| Formula | Symmetry | Case | Method | Remark | Result |
|---|---|---|---|---|---|
| reaction SiCl4(g) + Si2H6(g) → SiH3SiCl3(g) + SiH3Cl(g) | - | - | ωB97X-D3(BJ) | - | S(products) − S(reactants) at 298 K and 1 bar 18.6 J/(mol K); ZPE correction to ΔH_rxn 1.9 kJ mol⁻¹ |
| an O vacancy in amorphous In-Ga oxide (In:Ga = 3:1) | - | mean over 5 sites with 2 In + 1 Ga around the O site, Fermi level at the conduction band minimum, against ½O2 | HSE | a learned potential made the glass; not checked against measurements | defect formation energy, q = +2 2.61 eV |
| zinc-blende InP | F-43m | Ru on In's site, charge +1, no free-carrier scattering, 1e20 defects/cm³ | PBEsol (partly with r2SCAN force constants) + T-matrix and Boltzmann transport | the same calculation in r2SCAN missed its lab check on dopants that give free carriers; the defect's scattering is probably a little low; from a small supercell, whose images affect the defect strongly | lattice contribution to the thermal conductivity at 200 K 40.6 W/(m·K); lattice contribution to the thermal conductivity at 400 K 20.9 W/(m·K); lattice contribution to the thermal conductivity at 600 K 13.5 W/(m·K) |
| N on O's site in amorphous In-Zn oxide (In:Zn = 1:1) | - | at an O site originally bonded to Zn at 1.95 Å, In at 2.07 Å, Zn at 2.08 Å, In at 2.14 Å, Fermi level at the conduction band minimum, against ½N2 and ½O2 | HSE | a learned potential made the glass; not checked against measurements, and a related check on crystals missed; a single hole may be bound too weakly; one site in one model | defect formation energy, q = 0 4.93 eV |